PBEsol+D3(BJ) gives CsRbLi4AsP in Pmm2 a min. optical phonon freq. at Γ (imag. as negative) of 44.54 cm^-1.